DFT results

Within DFT (LDA), a neutral vacancy on the Ce sublattice in ceria (I4₁/amd, #141) (30-atom supercell) is found to have a mean radial displacement of the defect's first coordination shell (positive outward) of 0.255 angstrom and a displacement d_max of the most displaced host atom of 0.398 angstrom.

A neutral vacancy on the Te sublattice (6-fold site) in antimony telluride (R3̄m, #166) (35-site supercell, μ_Te at the Te-rich limit) was studied in MACE-MPA-0+D3(BJ) (machine-learned potential), where its formation enthalpy equals 1.64 eV.

Within PET-MAD-S 1.6 (machine-learned potential), a neutral H vacancy in LuH2 (I4/mmm) (under -2% of biaxial strain in the (001) plane, 24-atom cell, H-rich) is found to have a formation enthalpy of 1.07 eV.

Within PET-MAD-S 1.6 (machine-learned potential), NaLi5Cl4Br2 (C2/m) is found to have an atomic volume of 19.0 Å³ per atom.

Within DFT-PBE, Co9S8 (I4/mmm) is found to have a unit-cell parameter a of 6.922 angstrom and a c lattice constant of 9.789 angstrom.

Within PET-OMat-S (machine-learned potential), the (1 1 0) facet of NiCuFe₂ (P4/mmm, #123) (d_slab = 3.6 Å) is found to have a surface energy per unit area of 2.17 J/m².

Ga₂Al₆P₇Sb (Cm, #8) was studied in PBE+D3(BJ) (remark: doubtful), where its electron effective mass equals 0.40 m₀.

The (10-10) surface of LiCu2Cd (P63/mmc) (7.3 Å film) was studied in DFT-PBEsol, where its vacuum work function equals 4.33 eV.

Within r2SCAN+D3(BJ)-ATM, the (0 0 1) facet of orthorhombic perovskite lanthanum scandate (d_slab = 5.6 Å) is found to have a surface energy per unit area of 1.45 J/m².

olivine lithium iron arsenate was studied in DFT (r2SCAN) (remark: not the ground state), where its largest atomic spin magnetic moment equals 3.411 μB.

Within rev-vdW-DF2, a neutral vacancy on the W sublattice in WVN₂ (Imm2, #44) (32-atom supercell) is found to have an electronic density of states near the Fermi level (within about 0.4 eV) of 0.312 states/eV per atom.

The (112̄0) facet of CuNi (P6̄m2, #187) (d_slab = 6.2 Å) was studied in DFT (LDA), where its vacuum work function equals 4.91 eV.

Within DFT-PBEsol, the (0 1 0) facet of Ga₃In₂P₂As₃ (Imm2, #44) (d_slab = 4.1 Å) is found to have a surface energy per unit area of 0.56 J/m².

Within GLLB-SC, a sheet of 1T-HfS2 (P-3m1) (2 layers) is found to have a calculated E_g^dir of 3.178 eV.

Within DFT (LDA), the (1 1 0) facet of B2 FeTi (d_slab = 4.1 Å) is found to have a vacuum work function of 4.37 eV.

Within DFT (LDA), NiMgH₃ (Pm3̄m, #221) is found to have an electronic density of states near the Fermi level (within about 0.4 eV) of 0.121 states/eV per atom.

Experiment gives ZrO2 (amorphous) a mean surface energy of 0.7 J/m² (surface enthalpy, derived from calorimetric data). Within DFT-PBEsol, the (1 1 0) facet of anatase-type zirconia (I4₁/amd, #141) (d_slab = 5.7 Å) is found to have a surface energy per unit area of 1.44 J/m².

Within r2SCAN+D3(BJ), a S dopant on an I site in AgO₄I (I4̄2m, #121) (substituted fraction x = 1/4) (remark: doubtful) is found to have a c lattice constant of 6.877 angstrom.

Zn₄Hg₂Cd₂P₄BrCl₃ (Fmm2, #42) was studied in HSE03, where its calculated E_gap equals 2.00 eV.

Within PBE+D3, Ca₂SiCO₆ (R32, #155) is found to have a mixing enthalpy with respect to R3̄c CaCO₃ and R3̄c CaSiO₃ of 26.83 meV/atom.

The (1 1 1) facet of CoSr₂H₆ (Fm3̄m, #225) (d_slab = 4.3 Å) was studied in DFT (LDA), where its electronic density of states near the Fermi level (within about 0.2 eV) equals 0.363 states/eV per atom.

The (101) surface of BaSrCl4 (P4/mmm) (4.1 Å film) was studied in DFT-PBEsol, where its electron affinity equals 2.02 eV.

In the lab, Cu (Fm-3m) shows a mean surface energy of 1.65 J/m². Within EAM (force field), the (0001) facet of hcp copper (d_slab = 14.9 Å) is found to have a surface energy per unit area of 1.85 J/m².

NbAg₂AsO₆ (R32, #155) was studied in MACE-MPA-0 (machine-learned potential) (remark: doubtful: it relaxed to a cell whose proportions differ from the given one's by over 8%), where its formation energy from the elements equals -1.10 eV atom⁻¹.